Relaxed structures from a DFT study of interstitial Pt in ScAl7N8 (Cm)

They can include metastable forms and reference structures, such as a clean host or a free molecule. Learned potentials proposed many of the starting structures, and made any amorphous part.

A periodic cell (Al56N64PtSc8, charge -1, atomic moments summing to 0.6 μB), relaxed in r2SCAN with forces of up to 0.22 eV/Å left:
129
Lattice="-10.0372 -6.3218 -0.0035 10.0372 -6.3218 0.0035 0.0141 -6.3218 10.9645" pbc="T T T"
Sc -5.014 -9.489 0.035
Al 0.05 -9.481 0.035
N 2.014 -9.488 0.039
Sc 5.003 -9.484 0.04
N -7.964 -6.32 0.029
Al -4.97 -6.338 0.044
N -3.031 -6.341 0.006
N 2.079 -6.333 0.047
N 7.023 -6.298 0.004
N -2.958 -3.157 -0.002
Al 0.046 -3.161 0.033
Al 5.082 -6.319 0.064
N 1.995 -3.163 0.061
Al -2.458 -11.042 0.945
Al -2.461 -7.921 0.944
Al 7.6 -7.892 0.895
Al -2.441 -4.741 0.899
Al 2.578 -11.089 0.975
N -0.58 -10.958 0.994
N -0.581 -8.004 0.994
Al -7.459 -7.885 0.961
Al 2.586 -7.888 0.977
N -5.58 -7.82 1.01
N 4.458 -7.775 0.983
N -5.587 -4.878 0.966
Al 2.581 -4.765 0.969
N 4.462 -4.836 1.026
N -0.558 -4.664 0.957
N -0.556 -1.657 0.955
Al 0.02 -11.054 2.748
Al -9.931 -7.895 2.702
Al 0.022 -7.914 2.749
Al 5.108 -7.88 2.728
N 7.037 -7.845 2.683
Al -4.958 -4.792 2.726
N -2.997 -4.766 2.689
Al 0.1 -4.749 2.711
Al -4.982 -11.088 2.791
N -3.067 -11.07 2.759
N 1.908 -11.072 2.773
N -8.047 -7.903 2.756
Al -4.983 -7.893 2.785
N -3.066 -7.896 2.753
N 1.91 -7.909 2.772
N 1.994 -4.755 2.766
N 4.362 -9.47 3.28
N -0.443 -3.159 3.435
Al 7.752 -9.43 3.485
N -0.518 -12.652 3.648
Al -2.423 -12.644 3.645
Al -2.503 -9.481 3.648
N -0.611 -9.484 3.561
Al 2.562 -9.492 3.591
N -5.634 -6.338 3.562
Al -2.42 -6.318 3.646
N -0.508 -6.316 3.643
N 4.421 -6.346 3.584
Al 2.533 -12.647 3.66
Al -7.464 -9.487 3.681
N -5.534 -9.492 3.678
Al 2.531 -6.338 3.662
Pt 5.806 -9.824 4.831
Al 0.015 -12.663 5.487
N 1.917 -12.7 5.476
N -2.904 -12.647 5.486
Sc 5.061 -12.423 5.507
N -7.978 -9.481 5.492
Al -4.978 -9.472 5.522
N -3.004 -9.495 5.501
Sc 0.046 -9.485 5.475
Sc 9.924 -9.482 5.487
N 7.722 -9.408 5.458
Sc 5.043 -6.454 5.521
N -2.863 -6.36 5.473
Al 0.002 -6.311 5.497
N 1.937 -6.287 5.49
N 2.18 -9.503 5.566
Al 4.043 -9.576 6.122
Al 2.585 -14.251 6.422
Al -2.338 -14.173 6.447
Al -2.454 -11.077 6.419
Al 7.615 -11.062 6.398
Al -7.476 -11.03 6.419
N -5.572 -11.013 6.446
N -5.558 -7.948 6.443
Al -2.45 -7.9 6.417
N -0.478 -14.071 6.539
N -0.532 -11.14 6.479
N -0.53 -7.841 6.476
N -0.521 -4.884 6.516
Al 2.258 -11.261 6.6
Al 2.35 -7.754 6.553
N 4.179 -7.867 6.712
N 4.04 -11.235 6.859
N -3.089 -14.248 8.216
Al -9.962 -11.088 8.235
Al -4.98 -11.053 8.221
N -3.061 -11.059 8.231
N 6.947 -11.044 8.226
Al -4.984 -7.91 8.217
N -3.064 -7.909 8.227
Al -4.992 -14.227 8.318
Al 0.093 -14.197 8.262
N 1.995 -14.203 8.271
N -8.05 -11.084 8.254
Al -0.067 -11.084 8.302
Al -0.03 -7.886 8.279
N 1.794 -11.099 8.409
Al 5.044 -11.094 8.354
N 1.853 -7.876 8.355
N -5.602 -9.488 9.032
N -0.639 -6.304 9.04
Al -2.417 -15.811 9.122
Al 2.555 -15.807 9.14
Al -2.524 -12.665 9.125
N -0.662 -12.673 9.055
Al 7.527 -12.627 9.114
Al -2.474 -9.475 9.144
N 4.377 -9.486 9.081
N -0.49 -15.806 9.15
Al 2.615 -12.652 9.199
N 4.528 -12.682 9.237
Al -7.435 -12.636 9.186
N -5.52 -12.63 9.19
N -0.575 -9.475 9.173
Al 2.476 -9.491 9.179
Sc 0.022 -18.945 10.956
N -2.929 -15.803 10.95
Sc 0.031 -12.662 10.96

A periodic cell (Al56N64PtSc8, charge +1, atomic moments summing to 0.8 μB), relaxed in r2SCAN with forces of up to 0.10 eV/Å left:
129
Lattice="-10.0372 -6.3218 -0.0035 10.0372 -6.3218 0.0035 0.0141 -6.3218 10.9645" pbc="T T T"
Sc -4.997 -9.421 0.024
N -7.865 -6.333 0.021
Sc -0.106 -6.321 0.036
N 2.028 -6.328 0.001
Al 5.059 -6.333 0.021
Sc -4.98 -3.266 0.011
N -2.886 -3.139 -0.001
Al -5.96 -6.36 0.25
N -2.439 -6.302 0.413
Al -2.452 -11.061 0.92
Al 2.55 -7.88 0.935
Al 7.588 -7.885 0.928
Al 2.542 -4.776 0.935
N -0.551 -10.995 0.977
Al 2.397 -10.936 1.049
N -0.465 -8.072 1.028
Al -2.322 -8.035 1.037
N 4.452 -7.851 0.951
N 4.444 -4.823 0.957
N -0.456 -4.564 1.03
N -0.543 -1.64 0.978
Al -7.656 -8.051 1.053
N -5.813 -7.927 1.131
N -5.804 -4.768 1.129
Al -2.315 -4.585 1.066
N -3.071 -11.071 2.727
Al 5.049 -7.895 2.724
N 6.968 -7.89 2.734
Al 5.047 -4.758 2.728
Al 5.033 -11.076 2.796
Al -0.018 -11.046 2.774
N 1.87 -11.036 2.833
N -8.17 -7.932 2.836
Al -5.004 -7.898 2.79
N -3.095 -7.904 2.76
Al 0.087 -7.935 2.772
N 1.983 -7.924 2.768
Al 10.018 -7.918 2.782
N -3.097 -4.73 2.776
Al 0.089 -4.708 2.775
N 1.984 -4.723 2.771
N 4.416 -6.327 3.525
Al -2.457 -12.642 3.63
Al -2.522 -9.483 3.638
N -0.646 -9.475 3.557
Al 7.513 -9.477 3.649
N -5.658 -6.328 3.566
Al -2.429 -6.319 3.635
N -0.504 -6.322 3.645
Al 2.538 -6.325 3.639
N -0.647 -3.167 3.558
N -0.551 -12.642 3.672
Al 2.491 -12.645 3.669
Al -7.44 -9.492 3.686
N -5.532 -9.498 3.68
Al 2.595 -9.476 3.689
N 4.502 -9.472 3.684
N -2.946 -12.647 5.451
Al 0.053 -12.644 5.505
N 1.998 -12.642 5.518
Sc 5.026 -12.64 5.496
N -7.955 -9.48 5.495
Al -4.98 -9.476 5.505
N -3.036 -9.461 5.468
Sc 0.019 -9.479 5.475
N 2.083 -9.482 5.5
Al 5.054 -9.483 5.515
N 6.997 -9.51 5.471
N -2.941 -6.324 5.461
Al 0.039 -6.322 5.497
N 2 -6.322 5.495
Sc 5.015 -6.321 5.465
Sc 0.019 -3.164 5.474
Al -2.447 -14.261 6.308
Al -2.442 -11.039 6.308
Al 2.585 -14.236 6.43
Al 7.576 -11.086 6.415
Al -7.477 -11.046 6.411
Al 2.584 -11.048 6.432
Al -2.459 -7.881 6.412
Al 2.566 -7.916 6.419
N -0.571 -14.132 6.458
N -0.568 -11.156 6.458
N -5.598 -10.965 6.45
N 4.461 -10.963 6.487
N -5.574 -7.996 6.479
N 4.445 -7.991 6.466
N -0.577 -7.808 6.457
N -0.579 -4.836 6.455
N -3.037 -14.301 8.097
N -3.033 -11.016 8.106
Al 0.112 -14.237 8.203
N 1.991 -14.219 8.234
N -8.114 -11.055 8.217
Al 0.108 -11.056 8.205
N 1.991 -11.064 8.237
N 6.98 -11.053 8.235
Al -4.983 -10.995 8.186
Al 5.068 -11.043 8.249
Al -4.969 -7.907 8.243
N -3.056 -7.918 8.231
Al 0.027 -7.891 8.21
N 1.932 -7.897 8.225
Al 5.074 -7.933 8.209
Al 0.021 -4.75 8.209
Al -2.264 -12.683 8.6
Al -7.535 -12.632 9.038
N -5.645 -12.626 9.049
N -0.501 -12.649 8.975
N -5.615 -9.475 9.041
N -0.593 -6.322 9.026
Al -2.411 -15.807 9.114
N -0.503 -15.799 9.124
Al 2.54 -15.803 9.124
N 4.511 -12.638 9.15
Al 7.548 -12.645 9.115
Al -2.405 -9.482 9.12
N -0.5 -9.489 9.12
Al 2.543 -9.476 9.123
N 4.43 -9.464 9.053
Al 2.589 -12.642 9.155
Pt -3.908 -12.398 10.227
Sc -9.986 -12.64 10.941
N -2.893 -15.8 10.955
Al 0.059 -15.816 10.962
N 1.974 -15.786 10.954
N 7.036 -12.636 10.965
Al 0.057 -9.467 10.96
N 1.972 -9.514 10.951

A periodic cell (Al56N64PtSc8, charge +3, atomic moments summing to 0.8 μB), relaxed in r2SCAN:
129
Lattice="-10.0372 -6.3218 -0.0035 10.0372 -6.3218 0.0035 0.0141 -6.3218 10.9645" pbc="T T T"
N -2.918 -9.491 0.001
Al 0.097 -9.499 0.022
N 2.145 -9.49 0.024
N -7.913 -6.333 0.004
Al 5.019 -6.255 0.011
N -3.052 -3.172 0.02
Sc 0.021 -0.065 0.015
Al 2.598 -11.106 0.943
Al -2.422 -7.952 0.941
Al 7.333 -7.741 0.931
Al -3.387 -4.914 0.851
Al -2.414 -11.012 0.95
N -0.508 -11.008 0.97
N -0.529 -8.018 0.989
Al -7.422 -7.904 0.957
N -5.576 -7.85 1.016
Al 2.58 -7.842 0.97
N 4.489 -7.747 1.015
N -5.367 -4.888 0.962
N 4.439 -4.817 1.013
Al 2.546 -4.747 0.956
N -0.045 -4.632 0.991
N -0.643 -1.802 0.989
Pt -1.717 -3.456 1.674
N 2.03 -11.053 2.746
Al 0.095 -11.041 2.741
Al 0.084 -7.937 2.75
Al -4.955 -11.064 2.757
N -3.034 -11.058 2.752
Al 4.964 -11.068 2.841
Al -9.936 -7.882 2.772
N -8.07 -7.93 2.755
Al -4.923 -7.888 2.757
N -3.019 -7.872 2.752
N 1.996 -7.903 2.771
Al 5.021 -7.841 2.788
N 6.926 -7.816 2.815
Al 0.251 -4.831 2.806
N -3.088 -4.749 2.778
N 2.085 -4.728 2.829
N -0.569 -9.496 3.542
N -0.67 -3.216 3.454
Al -2.46 -9.474 3.648
N -5.616 -6.334 3.55
N 4.446 -6.296 3.589
Al 2.54 -12.656 3.664
Al -2.396 -12.581 3.691
N -0.477 -12.646 3.651
Al -7.364 -9.476 3.688
N -5.47 -9.46 3.677
Al 2.595 -9.468 3.681
N 4.532 -9.461 3.688
Al -2.364 -6.349 3.675
N -0.462 -6.334 3.671
Al 2.586 -6.328 3.695
Al 7.351 -9.404 3.824
Sc 0.017 -3.176 5.442
Sc -4.966 -12.634 5.508
N -2.892 -12.635 5.499
Al 0.073 -12.647 5.523
N 2.014 -12.646 5.496
N -7.959 -9.476 5.477
Al -4.925 -9.477 5.517
N -2.973 -9.475 5.504
Sc 0.023 -9.478 5.493
N 2.099 -9.485 5.489
Sc -4.979 -6.33 5.49
N -2.903 -6.311 5.478
Al 0.081 -6.323 5.537
N 2.017 -6.321 5.515
Al 5.025 -9.481 5.574
N 6.987 -9.473 5.596
N -0.54 -14.163 6.448
Al 2.585 -14.236 6.426
Al -2.419 -11.066 6.439
Al 2.576 -11.059 6.433
Al -7.45 -11.044 6.419
Al -2.425 -7.884 6.435
Al 2.574 -7.909 6.434
Al -2.421 -14.191 6.459
N -0.539 -11.161 6.47
Al 7.61 -11.085 6.457
N -5.568 -10.957 6.46
N 4.458 -10.99 6.479
N -5.565 -7.993 6.462
N 4.449 -7.982 6.476
N -0.55 -7.798 6.483
N -0.543 -4.813 6.471
Al -4.939 -14.256 8.206
N -3.037 -14.244 8.237
Al 0.07 -14.212 8.219
N 1.97 -14.201 8.229
Al -9.966 -11.073 8.234
N -8.068 -11.078 8.228
N -3.05 -11.051 8.25
Al 0.074 -11.094 8.222
N 1.976 -11.073 8.242
Al 5.101 -11.054 8.227
N 7.009 -11.051 8.246
Al -4.956 -11.046 8.209
Al -4.946 -7.905 8.209
Al 0.066 -7.883 8.227
N 1.962 -7.898 8.237
N -3.037 -7.916 8.258
N -0.602 -12.649 9.012
N -5.619 -9.474 8.971
N 4.47 -9.488 9.011
Al -2.392 -15.804 9.148
Al 2.53 -15.799 9.07
Al -7.45 -12.65 9.101
N -5.544 -12.658 9.086
Al -2.476 -12.659 9.095
Al 2.616 -12.641 9.127
N 4.531 -12.644 9.139
Al 7.569 -12.63 9.115
Al -2.402 -9.494 9.126
N -0.491 -9.49 9.146
Al 2.606 -9.479 9.075
N -0.574 -6.319 9.062
N -0.461 -15.802 9.156
Sc 4.822 -15.723 10.912
Al -5.069 -12.809 10.877
N -3.088 -12.767 10.912
Sc 0.04 -12.675 10.934
Al 0.28 -9.499 10.861
N 2.145 -9.442 10.932
N 2.122 -12.65 10.953
N 7 -12.554 10.953
Sc 5.049 -9.509 10.96

A periodic cell (Al56N64PtSc8, charge +2), relaxed in r2SCAN with forces of up to 0.10 eV/Å left:
129
Lattice="-10.0372 -6.3218 -0.0035 10.0372 -6.3218 0.0035 0.0141 -6.3218 10.9645" pbc="T T T"
Sc -5.005 -9.475 0
Al 0.053 -9.481 0.048
N 1.985 -9.48 0.042
N -7.991 -6.335 0.001
Al -4.955 -6.331 0.034
N -3.002 -6.333 0.024
Sc -0.005 -6.328 0.003
N 2.069 -6.318 0
Sc -4.99 -3.175 0.027
N -2.918 -3.185 0.031
Al 0.045 -3.16 0.033
N 1.988 -3.16 0.009
Al 5.02 -6.325 0.067
N 6.981 -6.335 0.061
Al 2.553 -11.086 0.94
Al -7.482 -7.89 0.939
Al 2.551 -7.892 0.942
Al 2.555 -4.748 0.941
Al -2.454 -11.049 0.952
N -0.57 -10.99 0.982
N -0.58 -8.006 0.997
Al -2.453 -7.924 0.953
Al 7.592 -7.932 0.96
N -5.593 -7.815 0.98
N 4.428 -7.815 0.981
N -5.601 -4.852 0.977
N 4.44 -4.819 0.984
Al -2.442 -4.744 0.963
N -0.561 -4.649 0.987
N -0.564 -1.642 0.955
Al -4.953 -11.069 2.732
N 1.933 -11.049 2.749
Al -10.001 -7.913 2.726
N -8.098 -7.918 2.735
Al -4.97 -7.895 2.727
Al 0.038 -7.919 2.742
N 1.936 -7.908 2.74
Al 5.078 -7.868 2.716
N 6.978 -7.877 2.743
Al -4.988 -4.762 2.726
Al 0.057 -4.71 2.74
N -3.049 -11.067 2.751
Al 0.032 -11.051 2.752
N -3.061 -7.88 2.775
N -3.08 -4.755 2.769
N 1.962 -4.727 2.753
N -5.653 -6.331 3.493
N 4.455 -6.314 3.511
N -0.628 -3.158 3.522
Al 2.498 -12.647 3.597
Al -7.43 -9.47 3.63
N -5.516 -9.48 3.646
Al -2.505 -9.486 3.648
N -0.606 -9.481 3.58
Al 2.558 -9.475 3.615
N 4.463 -9.465 3.596
Al 7.538 -9.463 3.611
Al 2.591 -6.331 3.577
Al -2.432 -12.638 3.664
N -0.5 -12.645 3.672
Al -2.421 -6.306 3.653
N -0.509 -6.313 3.66
Sc -9.981 -9.436 5.442
N -7.899 -9.416 5.432
Al 4.927 -9.319 5.392
N 6.902 -9.339 5.415
Sc -5.193 -6.407 5.424
N 2.158 -6.403 5.417
Al 0.284 -6.3 5.377
Sc -5.062 -12.601 5.48
N -2.958 -12.619 5.479
Al 0.071 -12.622 5.505
N 2.099 -12.624 5.504
Al -5.05 -9.536 5.509
N -3.068 -9.526 5.493
N 2.117 -9.481 5.485
Sc 0.001 -9.413 5.498
N -3.059 -6.294 5.496
Al 6.646 -10.869 6.335
Al 2.574 -14.257 6.449
Al -2.449 -14.163 6.413
Al -2.451 -11.094 6.433
Al -7.63 -11.043 6.427
Al 2.591 -11.026 6.421
N 4.653 -10.923 6.44
Al 2.604 -7.908 6.44
N 0.234 -4.806 6.438
N -0.558 -14.101 6.471
N -0.54 -11.111 6.451
N -5.667 -10.975 6.494
N -5.568 -8.033 6.509
Al -2.672 -8.014 6.48
N 4.45 -7.96 6.506
N -0.644 -7.675 6.466
Pt -1.664 -5.914 7.088
N -3.036 -14.261 8.231
Al -4.938 -14.247 8.237
Al 0.062 -14.192 8.225
Al -5.003 -11.066 8.232
N -3.07 -11.087 8.236
Al 0.07 -11.083 8.22
N 2.007 -11.075 8.221
Al 0.073 -7.915 8.247
N 1.947 -7.881 8.238
N 1.972 -14.224 8.252
Al 4.96 -11.066 8.318
N 6.922 -11.051 8.261
Al -9.776 -10.972 8.269
N -3.15 -8.05 8.33
Al -5.025 -7.982 8.279
N -7.943 -11.08 8.359
N -0.673 -6.258 8.917
N -0.591 -12.631 9.021
N 4.402 -9.479 9.032
Al -2.379 -15.79 9.148
N -0.476 -15.795 9.148
Al -2.484 -12.659 9.125
N -5.619 -9.515 9.083
N -0.5 -9.482 9.132
Al 2.522 -9.474 9.139
Al 2.569 -15.8 9.186
Al 7.372 -12.757 9.221
Al -7.38 -12.657 9.177
N -5.485 -12.681 9.164
Al 2.579 -12.66 9.155
N 4.506 -12.668 9.162
Al -2.433 -9.565 9.178
Sc -0.003 -6.304 10.905
N -2.916 -15.814 10.955

A periodic cell (Al28N32PtSc4, charge +2), relaxed in r2SCAN with forces of up to 0.31 eV/Å left:
65
Lattice="-5.0116 6.3218 5.4805 5.0116 6.3218 -5.4805 -5.0257 6.3218 -5.484" pbc="T T T"
Al 0.049 11.03 -8.251
N -0.611 9.518 -7.38
Al -2.568 12.67 -7.393
N -0.577 12.684 -7.357
Al -2.489 9.521 -7.282
Al -2.523 15.797 -7.335
Al 0.021 6.313 -5.468
N 1.963 6.336 -5.469
Al -4.984 9.462 -5.503
N -3.071 9.466 -5.475
Sc 0.023 9.53 -5.452
N 2.102 9.521 -5.49
N -2.875 12.641 -5.484
Al -4.997 15.84 -5.484
N -3.087 15.782 -5.542
Al -0.857 12.631 -5.373
Al -2.477 7.899 -4.669
Al 2.546 7.916 -4.598
N -5.625 7.997 -4.558
N -0.618 7.808 -4.494
N -5.454 10.926 -4.467
Al -2.625 10.975 -4.456
Al -2.62 14.308 -4.468
N -5.597 17.319 -4.511
N -0.749 11.09 -4.433
N -5.476 14.374 -4.447
N -3.042 4.627 -2.896
Al 0.12 4.684 -2.782
N -3.125 7.873 -2.763
Al 0.083 7.931 -2.769
N 1.961 7.921 -2.784
Al -5.098 7.992 -2.82
N 1.991 4.749 -2.743
Al -4.975 11.057 -2.673
Al 0.013 11.081 -2.741
N -3.093 14.235 -2.658
Al -4.963 14.257 -2.66
N -3.098 11.022 -2.646
Al -2.165 6.196 -2.529
N -0.447 6.3 -2.003
N -5.662 9.497 -1.925
N -0.62 12.637 -1.941
Al -7.461 12.652 -1.864
Al -2.411 3.162 -1.836
N -0.51 3.174 -1.835
Al -2.414 9.482 -1.781
N -0.524 9.463 -1.835
Al -2.5 12.637 -1.825
N -5.556 12.654 -1.827
Pt -3.67 6.758 -0.878
Sc -0.059 6.328 0.021
Sc -4.971 9.406 -0.001
N -2.885 9.511 0.046
Sc -10.014 12.643 -0.026
N -7.941 12.618 -0.026
N -2.568 6.365 0.545
Al -7.467 10.986 0.783
Al -2.437 11.1 0.927
Al -2.303 4.605 1.047
N -5.592 11.125 0.962
N -5.76 7.867 1.061
Al -2.32 8.096 1.141
N -3.084 4.735 2.761
Al -4.994 7.887 2.757
N -3.081 7.954 2.838

A periodic cell (Al28N32PtSc4, charge +2), relaxed in r2SCAN with forces of up to 0.23 eV/Å left:
65
Lattice="-5.0116 6.3218 5.4805 5.0116 6.3218 -5.4805 -5.0257 6.3218 -5.484" pbc="T T T"
Al 0.074 11.102 -8.275
N -0.397 9.49 -7.49
Al 2.283 9.429 -7.419
Al -2.225 9.582 -7.424
N -0.534 12.654 -7.364
Al -2.438 12.624 -7.31
Al -2.529 15.8 -7.298
Pt -4.189 8.755 -6.163
N 2.059 9.504 -5.459
N -2.928 12.566 -5.491
Al -0.024 12.663 -5.51
N -3.066 15.76 -5.454
N -2.926 6.267 -5.425
N -2.376 9.4 -5.438
Sc -0.135 9.421 -5.448
Sc -5.017 12.61 -5.437
Al -5.014 15.784 -5.448
Al -2.498 14.164 -4.572
Al -2.296 7.757 -4.453
Al 2.36 7.826 -4.51
N -5.637 8.094 -4.536
Al -2.367 11.065 -4.508
N -0.462 11.174 -4.473
N -5.663 14.299 -4.492
N -5.622 17.29 -4.513
N -0.42 7.686 -4.418
N -5.892 11.126 -4.395
Al -4.967 7.953 -2.75
N -3.125 11.003 -2.772
N -3.122 14.137 -2.779
Al -4.991 14.169 -2.769
Al 0.013 4.723 -2.727
N 1.954 4.734 -2.728
N -3.068 4.752 -2.744
Al 0.053 7.829 -2.653
N -3.064 7.888 -2.735
N 1.955 7.871 -2.684
Al -5.044 11.037 -2.741
Al -0.011 11.032 -2.672
N -5.666 9.479 -1.953
N -0.78 3.1 -1.897
N -0.628 6.261 -1.876
Al -2.56 12.579 -1.864
N -0.699 12.572 -1.933
Al -2.513 6.313 -1.815
N -0.547 9.431 -1.813
Al -2.458 9.456 -1.842
N -5.554 12.635 -1.795
Al -7.452 12.623 -1.743
N -3.129 6.406 0.014
Sc -5.031 9.451 -0.02
N -2.966 9.495 -0.019
Al -4.965 12.559 0.032
N -3.033 12.598 -0.009
Sc -0.014 12.63 -0.017
Al -1.095 3.361 0.078
Al -2.496 7.957 0.907
Al -7.469 11.019 0.946
Al -2.47 11.034 0.92
N -5.645 7.787 0.953
N -5.592 11.092 0.999
Al -2.766 4.907 1.063
Al -5.141 7.784 2.695
N -3.148 4.779 2.873
N -3.12 7.973 2.876

A periodic cell (Al28N32PtSc4, charge -2), relaxed in r2SCAN with forces of up to 0.27 eV/Å left:
65
Lattice="-5.0116 6.3218 5.4805 5.0116 6.3218 -5.4805 -5.0257 6.3218 -5.484" pbc="T T T"
Al 0.046 11.101 -8.311
N -0.405 9.462 -7.591
Al -2.275 9.505 -7.46
Al 2.368 9.496 -7.464
Al -2.396 12.622 -7.283
N -0.495 12.618 -7.261
Pt -3.922 8.829 -5.925
Sc -4.968 6.521 -5.482
N 2.119 9.449 -5.501
Sc -0.072 9.497 -5.517
N -2.073 9.645 -5.457
Sc -4.962 12.461 -5.484
N -2.863 12.605 -5.453
Al -4.949 15.797 -5.474
N -2.999 15.772 -5.44
N -5.523 14.231 -4.619
N -5.567 17.308 -4.576
Al -2.275 7.856 -4.535
Al -2.197 11.153 -4.485
Al -2.411 14.188 -4.53
N -0.345 7.732 -4.446
Al 2.224 7.759 -4.427
N -5.84 10.98 -4.418
N -0.274 11.242 -4.408
N -6.005 7.811 -4.247
Al 0.034 4.746 -2.764
N -3.115 4.805 -2.801
N 2.003 4.761 -2.775
N -3.041 7.901 -2.755
Al -4.99 10.999 -2.774
N -3.058 11.029 -2.78
Al -4.955 14.164 -2.843
N -3.092 14.162 -2.773
Al -5.001 7.899 -2.732
Al 0.03 7.865 -2.636
N 1.874 7.867 -2.557
Al 0.084 11.093 -2.626
N -0.825 3.28 -2.074
Al -2.489 6.306 -1.866
N -0.616 6.288 -1.916
N -5.592 9.464 -1.896
Al -2.428 9.475 -1.861
N -5.494 12.62 -1.874
N -0.662 12.61 -1.912
Al -7.482 9.459 -1.799
N -0.529 9.479 -1.828
Al -7.396 12.645 -1.831
Al -2.513 12.619 -1.848
Al -4.916 6.384 0.044
N -3.019 6.352 -0.05
Sc -4.957 9.448 0.044
N -2.89 9.466 -0.035
N -7.782 12.575 -0.005
Al -4.992 12.576 -0.032
N -3.096 12.561 -0.043
Al -0.962 3.052 0.087
Al -2.373 7.887 0.853
Al -7.42 11.039 0.929
Al -2.405 11.054 0.876
Al -2.681 4.81 1.01
N -5.552 7.81 1.047
N -5.548 11.129 0.954
N -2.917 7.852 2.635
N -3.057 4.733 2.865
Al -4.959 7.944 2.922

A periodic cell (Al56N64PtSc8, charge -2), relaxed in r2SCAN with forces of up to 0.13 eV/Å left:
129
Lattice="-10.0372 -6.3218 -0.0035 10.0372 -6.3218 0.0035 0.0141 -6.3218 10.9645" pbc="T T T"
Al 0.036 -9.473 0.018
N 1.987 -9.468 0.031
Sc 5.016 -9.472 0.003
N -7.954 -6.311 0.005
Al -4.969 -6.301 0.023
N -3.028 -6.303 0.001
N 2.074 -6.308 0.009
Al 0.03 -3.153 0.027
N 1.995 -3.155 0.032
Sc -5.037 -9.49 0.052
Al 5.047 -6.31 0.054
Al -2.446 -11.061 0.89
Al 2.572 -11.07 0.945
N -0.556 -10.979 0.933
N -0.581 -7.97 0.949
Al -7.467 -7.868 0.946
Al -2.465 -7.896 0.909
Al 2.573 -7.875 0.945
Al 7.546 -7.907 0.93
Al -2.483 -4.715 0.931
N -5.592 -7.759 0.951
N 4.447 -7.812 0.988
N 4.448 -4.852 1.034
N -5.584 -4.82 0.992
Al 2.579 -4.757 0.97
N -0.609 -4.634 0.974
N -0.617 -1.672 0.965
N -2.98 -11.087 2.653
Al 0.082 -11.061 2.695
N 1.981 -11.055 2.742
Al -5.002 -7.865 2.717
N -3.064 -7.867 2.705
Al 0.09 -7.893 2.696
N 1.967 -7.897 2.733
N 6.954 -7.89 2.742
Al 10.002 -7.884 2.724
N -8.2 -7.848 2.709
N 1.853 -4.755 2.735
Al -0.026 -4.734 2.731
Al 5.037 -7.88 2.764
Al -4.995 -4.75 2.762
N -3.08 -4.752 2.751
Al -4.981 -11.036 2.9
N -0.44 -9.475 3.412
N -5.828 -9.355 3.366
Al -7.615 -9.45 3.494
Al -2.29 -9.425 3.513
N 4.35 -6.368 3.541
N -0.639 -3.149 3.533
Al -2.441 -12.623 3.647
N -0.523 -12.623 3.636
Al 2.506 -12.64 3.636
Al 7.503 -9.473 3.642
N -5.64 -6.311 3.559
N -0.544 -6.329 3.645
Al 2.506 -6.319 3.638
Al 2.565 -9.472 3.666
N 4.497 -9.486 3.662
Al -2.451 -6.334 3.653
Pt -3.957 -10.18 4.997
N -2.823 -12.747 5.479
Al 0.005 -12.648 5.486
N 1.945 -12.62 5.473
Sc -5.002 -12.472 5.478
N -7.913 -9.495 5.477
N 2.083 -9.473 5.481
Al 5.03 -9.47 5.517
N 7.007 -9.507 5.496
Sc -0.104 -9.446 5.48
N -2.149 -9.295 5.478
Sc -5.019 -6.413 5.498
N -2.93 -6.312 5.488
Al 0.028 -6.307 5.488
N 1.923 -6.347 5.463
Sc 0.015 -3.162 5.454
Al -5.957 -9.574 5.634
Al -2.448 -14.254 6.422
Al -2.34 -11.101 6.431
Al 7.562 -11.07 6.418
Al 2.544 -11.029 6.41
Al 2.57 -7.916 6.417
N -0.53 -14.173 6.476
Al 2.389 -14.123 6.502
N -0.462 -11.213 6.512
N 4.448 -11.009 6.453
N 4.454 -7.981 6.469
Al -2.295 -7.804 6.464
N -0.57 -4.798 6.472
Al -7.738 -11.198 6.556
N -5.816 -7.949 6.559
N -0.425 -7.686 6.563
N -5.977 -11.134 6.749
Al -4.987 -14.231 8.216
N -3.067 -14.236 8.233
Al 0.085 -11.084 8.243
Al 5.047 -11.051 8.223
N -3.072 -11.048 8.232
N 6.964 -11.05 8.233
Al -5.007 -7.933 8.223
N -3.091 -7.913 8.208
Al -0.012 -14.205 8.262
N 1.877 -14.193 8.308
N 1.988 -11.071 8.258
Al 9.97 -11.076 8.286
Al -5 -11.047 8.257
Al 0.104 -7.854 8.275
N 2.002 -7.874 8.275
N -8.241 -11.082 8.361
N -0.633 -12.629 9.036
Al -2.472 -15.794 9.143
Al 2.488 -15.805 9.142
Al 7.499 -12.658 9.125
Al -2.514 -12.631 9.113
N -5.661 -9.474 9.052
Al -2.423 -9.479 9.108
N -0.493 -9.475 9.141
Al 2.556 -9.475 9.141
N 4.435 -9.489 9.051
N -0.669 -6.33 9.06
N -0.571 -15.786 9.16
Al -7.417 -12.627 9.16
N -5.507 -12.646 9.183
Al 2.604 -12.634 9.164
N 4.513 -12.645 9.159
N -2.941 -9.476 10.936
N -2.948 -15.797 10.956
Sc 0.017 -12.617 10.952
N 6.998 -12.649 10.958
Sc 0.033 -6.331 10.951
